Q: What does GLLB-SC give for half-Heusler TaFeSb ((001) plane strained biaxially by +0.5%) (remark: doubtful)?
A: The mean electron effective mass is 0.37 m_e.

Q: What does DFT (PBE) give for MgZn5O6 (space group P3m1) (in the CdZn5O6 lattice)?
A: The mean electron effective mass is 0.16 m_e.

Task: estimate the DFT (LDA) result for ordered Ge0.5Si0.5O2 (space group Cmmm) ((001) plane strained biaxially by -1%).
Answer: mean electron effective mass 0.39 m_e

Task: estimate the DFT (LDA) result for KMgBO3 (space group P63/mmc).
Answer: mean electron effective mass 0.45 m_e

Task: estimate the r²SCAN+rVV10 result for ordered PbS0.5Se0.25Te0.25 (space group Pm) ((100) plane strained biaxially by +2.25%, remaining dimensions unchanged).
Answer: mean electron effective mass 0.30 m_e

Task: estimate the DFT (LDA) result for ZnHfSi2O7 (space group C2).
Answer: mean electron effective mass 0.51 m_e

Q: What does DFT (PBEsol) give for Mg4CdZnO6 (space group P-3m1) ([11-20] axis strained uniaxially by -1%)?
A: The mean electron effective mass is 0.37 m_e.

Task: estimate the DFT (PBE) result for ZnGeN2 (space group R-3m).
Answer: mean electron effective mass 0.40 m_e

Task: estimate the DFT (PBEsol) result for Ag6GeWS8 (space group Pm).
Answer: mean electron effective mass 0.91 m_e

Task: estimate the LAK result for cubic CsPbBr3 (space group Pm-3m).
Answer: mean electron effective mass 0.25 m_e

Task: estimate the DFT (PBEsol) result for ordered In0.5Ga0.25Al0.25N (space group Cm) ((001) plane strained biaxially by +0.8%).
Answer: mean electron effective mass 0.11 m_e

Q: What does WC give for ordered Na0.5Li0.5S (space group P3m1) ((0001) plane strained biaxially by -1.5%)?
A: The mean electron effective mass is 0.46 m_e.

Q: What does DFT (PBE) give for MgSb2O6 (space group Cmmm) (remark: doubtful: the gap is so narrow that the bands may be inverted)?
A: The mean electron effective mass is 0.20 m_e.

Task: estimate the AM05 result for LiLaNb2O7 (space group I-4m2).
Answer: mean electron effective mass 0.49 m_e

Task: estimate the DFT (PBEsol) result for Rb2CaH4 (space group I4/mmm) (-2% biaxial strain in the (110) plane).
Answer: mean electron effective mass 0.75 m_e

Task: estimate the DFT (PBEsol) result for Ba3Ti2O7 (space group Fmm2) ((001) plane strained biaxially by +1%).
Answer: mean electron effective mass 0.91 m_e